Calculated properties

According to r2SCAN, Be_{Al} in ordered Ga0.25Al0.75P (P-43m) (alloy with an ordered atomic arrangement) has a Bader charge of the Be atom in charge state -1 of 1.61 e.

At the LDA on r²SCAN+rVV10 geometries level, a free-standing (111) film of 6 cation layers cut from polar orthorhombic (Pca21) HfO2 (polar axis c, 1×2 cell, with 2 × (OH⁻ added on the positive face and H⁺ added on the negative face), doped with 2 Y for Hf and 1 O vacancy per 90 Å² cell, dopants in the outermost cation layer at the polarization's negative face) (remark: the same calculation in r2SCAN+rVV10 missed its lab check) shows an energy of segregation from the film centre (negative if exothermic) of -1.152 eV per Y.

At the PBEsol on r²SCAN geometries level, Os diffusing by the vacancy mechanism in tungsten carbide (P-6m2) (replacing carbon, with a carbon-site vacancy as its partner) (remark: not checked against measurements; the host rearranges differently round the pair and the lone vacancy) shows an E_b(solute–vacancy), with E_b > 0 for attraction of 1.51 eV.

According to r²SCAN+rVV10, Zr adatom on a free-standing 1H-MoSe2 monolayer containing a single top-layer Se vacancy (activated state for permeation through the membrane) (remark: the highest hop lies on one face, not in the crossing) has a deformation energy of the sheet of 0.48 eV.

At the binary-encounter-Bethe (BEB) theory on G0W0 levels//ωB97X-D3(BJ) level, gaseous Fe(CO)3 (name: tricarbonyliron) (remark: not checked against measurements) shows a total ionisation cross section σ_ion for 50 eV electrons of 11.9 Å², a total ionisation cross section σ_ion for 70 eV electrons of 13.3 Å², a total ionisation cross section σ_ion for 100 eV electrons of 13.7 Å², a total ionisation cross section σ_ion for 200 eV electrons of 12.1 Å², a total ionisation cross section σ_ion for 500 eV electrons of 7.81 Å² and a total ionisation cross section σ_ion for 1000 eV electrons of 4.95 Å².

According to r²SCAN+rVV10, the etch step (*Ge)SiH(OH)2 → *GeH + Si(OH)2(g) (Si(OH)2 leaving) on hydrogen-terminated germanium (111) with one Ge-H bond per top-layer atom (supercell cross-section 1.25 nm²) (remark: this method missed its lab check on desorption) has a ΔE_r (final state: separated products) of 1.94 eV and a desorption energy E_des of the volatile product of 0.23 eV.

At the r2SCAN level, an Ag atom dissolved interstitially in amorphous In2O3 (electron chemical potential at midgap) (remark: not checked against measurements; a learned potential made the glass) shows a most stable charge state of 1 e.

At the r²SCAN with semicore states level, an O atom (bonded to 2 In, 1 Ga and 1 Zn at 1.85 to 2.39 Å) in amorphous In-Ga-Zn oxide (In:Ga:Zn = 4:1:1) (defect-free, quenched sample 5) (remark: such values missed their lab check; a learned potential made the glass) shows a ¹⁷O NMR quadrupolar coupling parameter C_Q of 3.96 MHz.

According to r²SCAN+rVV10, the reaction Ge-Se + H2O → Ge-OH + H-Se of one molecule with one Ge-Se bond in amorphous GeSe2 (at one 2.39 Å bond picked as typical, with the attacked Ge bonded to 4 Se, and the leaving Se to 2 Ge at an angle of 78° to the bond) (remark: not checked against measurements; a learned potential made the glass) has an energy of the molecular precursor state relative to the gas-phase molecule plus the empty glass of -0.40 eV.

At the HSE06 level, wurtzite Al0.67Sc0.33N with Ca on 8.33% of the cation sites and Ti on 8.33% of the cation sites (stress-free, one quasi-random Al24Sc16Ti4Ca4N48 cell, single domain) (remark: not checked against measurements) shows a piezoelectric coefficient e31 of -0.63 C/m², a piezoelectric coefficient e15 of -0.19 C/m² and an e31,eff of a substrate-clamped thin film of -2.92 C/m².

At the r²SCAN+rVV10 level, wurtzite Ga0.67Sc0.33N(0001) sandwiched between short-circuited W-terminated WN(0001) electrodes (8 cation monolayers, ordered supercell with zigzag chains of the less abundant cation, NiAs-type WN strained to match the film in-plane, single-domain) (remark: this method missed its lab check; an interface reacted; includes any change in the interface's bonding) shows an n-type SBH difference between polarization states (away from minus toward the electrode) of -0.03 eV and a screening length λ_eff of -0.001 Å.

According to B3LYP-D4/C-PCM with no outer waters, [VO(C6H5O7)(OH)(H2O)]− in water (distorted octahedral, singlet, ligand bound by 1 alcohol O and 2 carboxyl O, protonated at carboxyl O; ligand, in any protonation state: citrate) has an O–H bond length for the most positively charged H of 0.972 Å, a ZPE correction of 423.0 kJ/mol and a CN_V of 6.